Formula	Symmetry	System	Method	Remark	Result
diffusion of the pair of substitutional Cl and a vacancy on Si sites along the (101) twin boundary in MnP-type NiSi	-	-	r2SCAN	not checked against measurements	migration barrier along [010] 2.07 eV; migration barrier along [-101] 1.88 eV; lowest activation energy for migration along the boundary minus that in the bulk 0.43 eV; migration barrier in the easiest direction minus the bulk's, plus the segregation energy -0.50 eV
tetragonal iridium oxide (IrO2)	P4_2/mnm	interstitial gallium (Ga(i)) diffusion	optB86b-vdW on r2SCAN geometries	not checked against measurements	migration energy along [001] 0.27 eV; migration barrier in all three dimensions 1.64 eV; solution energy at the highest saddle point, relative to bulk Ga 2.59 eV
Al	Fm-3m	Na migration by the vacancy mechanism, on Al's site, paired with a vacancy of Al	r2SCAN	not checked against measurements	migration barrier in all three dimensions 0.73 eV; energy of the highest solute–vacancy exchange transition state above the lowest-energy solute–vacancy pair 0.23 eV; solute–vacancy binding enthalpy at 0 K (positive when the pair is bound) 0.14 eV
cubic gold (Au)	Fm-3m	vacancy-mediated potassium diffusion, substitutional on the Au site, paired with V_Au	optB86b-vdW on r2SCAN geometries	not checked against measurements	migration barrier in all three dimensions 0.49 eV; energy of the highest solute–vacancy exchange transition state above the lowest-energy solute–vacancy pair 0.49 eV; solute–vacancy binding enthalpy at 0 K (positive when the pair is bound) 0.34 eV
cubic nickel disilicide (NiSi2)	Fm-3m	vacancy-mediated lithium diffusion, substitutional on the Si site, paired with V_Si	optB86b-vdW on r2SCAN geometries	not checked against measurements; an upper bound; activation energies built on it missed their lab check	migration barrier in all three dimensions 1.24 eV; energy of the highest solute–vacancy exchange transition state above the lowest-energy solute–vacancy pair 0.68 eV
diffusion of the pair of substitutional Ru and a vacancy on Al sites along the Σ5 (310)[001] symmetric tilt grain boundary in CsCl-type IrAl	-	-	PBEsol	not checked against measurements; a path might leave an antisite behind; not relaxed in its magnetic state	migration barrier along [1-30] 4.79 eV; lowest activation energy for migration along the boundary minus that in the bulk -2.80 eV; migration barrier in the easiest direction minus the bulk's, plus the segregation energy -3.67 eV
hexagonal palladium silicide (Pd2Si)	P-62m	vacancy-mediated sodium diffusion, substitutional on the Pd site, paired with V_Pd	PBEsol on r2SCAN geometries	not checked against measurements; activation energies built on it missed their lab check	migration energy in the (001) plane 1.35 eV; upper bound on the barrier to 3D long-range migration, E_m 1.85 eV; energy of the highest solute–vacancy exchange transition state above the lowest-energy solute–vacancy pair 0.56 eV
hexagonal tantalum nitride (TaN)	P-62m	interstitial indium (In(i)) diffusion	r2SCAN	not checked against measurements	migration energy along [001] 2.85 eV; migration barrier in all three dimensions 3.22 eV
interstitial B hopping along the (113) twin boundary in C54-type TiSi2	-	taking a as the shortest and c as the longest cell axis	RPBE	not checked against measurements	migration barrier along [1-10] 1.16 eV; migration barrier in the plane, perpendicular to [1-10] 1.55 eV; lowest activation energy for migration along the boundary minus that in the bulk -0.44 eV; migration barrier in the easiest direction minus the bulk's, plus the segregation energy -1.16 eV
hexagonal niobium diboride (NbB2)	P6/mmm	vacancy-mediated tantalum diffusion, substitutional on the Nb site, paired with V_Nb	RPBE on r2SCAN geometries	not checked against measurements; activation energies built on it missed their lab check	migration energy in the (001) plane 6.10 eV; upper bound on the barrier to 3D long-range migration, E_m 8.12 eV; energy of the highest solute–vacancy exchange transition state above the lowest-energy solute–vacancy pair 6.10 eV
vacancy-mediated diffusion of substitutional Cu paired with a vacancy on the Ru sublattice along the Σ3 (112)[1-10] symmetric tilt boundary of CsCl-type RuAl	-	-	PBEsol	not checked against measurements	migration barrier along [1-10] 2.40 eV
cubic cobalt disilicide (CoSi2)	Fm-3m	vacancy-mediated osmium diffusion, substitutional on the Co site, paired with V_Co	r2SCAN	not checked against measurements; an upper bound; activation energies built on it missed their lab check	migration barrier in all three dimensions 2.29 eV; energy of the highest solute–vacancy exchange transition state above the lowest-energy solute–vacancy pair 1.70 eV